DFT results

DFT-r2SCAN gives the (0001) surface of Ti3Mo2SiC4 in P63/mmc a surface energy γ of 1.9 J/m².
DFT-r2SCAN predicts that the (111) facet of AlTi2Si3 in Amm2 has a surface energy γ of 1.8 J/m².
r2SCAN+D4 gives the (100) surface of LiC32O4N2H33 in P1 a surface energy γ of 0.1 J/m².
DFT-r2SCAN predicts that the (221) facet of ZnCu2Zr in Fm-3m has a surface energy γ of 2.0 J/m².
DFT-r2SCAN predicts that the (21-30) facet of 2H-AlP has a surface energy γ of 0.9 J/m².
DFT-r2SCAN gives the (10-2) facet of Sc7LuLa8SbAsSe12S8Br2 in P1 (remark: may be polar) a surface energy γ of 0.7 J/m².
r2SCAN+rVV10 gives the (-111) surface of Rh4SnBi4Sb3 in P1 a surface energy γ of 1.1 J/m².
DFT-r2SCAN gives the (131) surface of Mg5CdS6 in C2/m a surface energy γ of 0.5 J/m².
DFT-r2SCAN gives the (103) facet of Co2FeSi3 in P2_12_12_1 a surface energy γ of 2.1 J/m².
When Al2MgO4 (spinel, Fd-3m) is measured, the mean surface energy is 1.8 J/m² (surface enthalpy, average over faces, derived indirectly, oxide melt solution calorimetry). DFT-r2SCAN gives the (211) facet of Al2MgO4 in I4_1/amd (remark: may be polar) a surface energy γ of 2.0 J/m².
r2SCAN+rVV10 gives the (310) facet of ReTe3 in Im-3 (remark: perhaps lowered by a distortion) a surface energy γ of 0.6 J/m².
DFT-r2SCAN gives the (110) surface of Ni14Pd2B in I4/mmm a surface energy γ of 2.1 J/m².